{"compound": "trigonal Ba3MgMn6Cu2As6Te2", "space_group": "P3m1", "method": "HSE06", "calculated bandgap energy [eV]": 0.65}
{"compound": "rhombohedral Na2BiIO6", "space_group": "R-3", "method": "r2SCAN+rVV10", "magnetic moment per atom [μB per atom]": 0.00}